Task: estimate the LC-ωPBE-D3(BJ)/SMD//B3LYP-D4 result for the aqueous cleavage of the Ge-O bond of Ge(OH)3-OSiH3 (a cluster model of SiGe's oxide) by oxalic acid (explicit solvation by 3 further H2O, 1 mol dm⁻³ etchant, by an associative mechanism) (remark: this method missed its lab check; in ωB97M-V/SMD it lies below a neighboring minimum, so is no barrier from that side).
Answer: Gibbs energy of the fourth transition state relative to the separated reactants (H transfer, 25 °C) 8.8 kJ/mol and Gibbs energy of the sixth transition state relative to the separated reactants (H transfer, 25 °C) 31.5 kJ/mol

Q: What does ωB97M-V/SMD//B3LYP-D4 give for the aqueous reaction SiF3-NHSi(NH2)3 + OH⁻ (Si–N scission, SiN_x cluster model) (explicit solvation by 3 further H2O, 1 mol dm⁻³ etchant, by an associative mechanism) (remark: this method missed its lab check)?
A: The Gibbs energy of the fourth transition state relative to the separated reactants (Si-N breaks, 25 °C) is -30.1 kJ/mol and the Gibbs energy of the product complex relative to the separated reactants (25 °C) is -89.6 kJ/mol.

Q: What does r²SCAN-D4/SMD//B3LYP-D4 give for the Si–N bond-breaking reaction of Si(NH2)F2-NHSiH3 (a cluster representing silicon nitride) with F⁻ and NH4⁺ in water (associative mechanism, 3 additional explicit waters, preformed etchant complex at 1 mol/L) (remark: this method missed its lab check)?
A: The Gibbs energy of the fourth transition state relative to the separated reactants (H transfer, 25 °C) is -38.0 kJ/mol, the Gibbs energy of the fourth intermediate relative to the separated reactants (adduct, 25 °C) is -52.0 kJ/mol, the Gibbs energy of the fifth transition state relative to the separated reactants (Si-N breaks, 25 °C) is -25.7 kJ/mol and the Gibbs energy of the product complex relative to the separated reactants (25 °C) is -67.2 kJ/mol.

Task: estimate the r²SCAN-D4/SMD//B3LYP-D4 result for attack by H2O2, with retention of its O–O bond, that ruptures the Ta–O bond of a TaO(OH)2-OTaO(OH)2 cluster representing Ta2O5 in aqueous medium (3 additional explicit waters, etchant concentration 1 mol/L, via initial coordination of the entering group to the metal) (remark: this method missed its lab check; includes the metal's uptake of water; the metal may hold too few waters; forms with a further bridge, which can be much lower, were left out).
Answer: Gibbs energy of the fourth transition state relative to the separated reactants (Ta-O breaks and H transfer, 25 °C) -63.0 kJ/mol and Gibbs energy of the product complex relative to the separated reactants (25 °C) -79.6 kJ/mol

Task: estimate the PBE0-D3(BJ)/SMD//B3LYP-D4 result for aqueous-phase scission of the germanium–oxygen bond in Ge(OH)3-OGe(OH)3 (a molecular model for GeO2) by HF (with 1 more explicit water and 1 M etchant, adduct-forming associative path) (remark: this method missed its lab check).
Answer: Gibbs energy of the fourth transition state relative to the separated reactants (Ge-O breaks, 25 °C) 22.3 kJ/mol and Gibbs energy of the product complex relative to the separated reactants (25 °C) 10.8 kJ/mol

Q: What does PBE0-D3(BJ)/SMD//B3LYP-D4 give for the aqueous cleavage of the In-As bond of In(OH)2(H2O)-AsH2 (a cluster model of InAs) by HF2⁻ (3 further explicit waters, etchant at 1 mol/L, a path on which the metal first binds the new group) (remark: this method missed its lab check; the vibrations don't confirm a saddle; includes the metal's uptake of water; the metal may hold too few waters)?
A: The Gibbs energy of the fourth transition state relative to the separated reactants (In-As breaks, 25 °C) is 37.8 kJ/mol.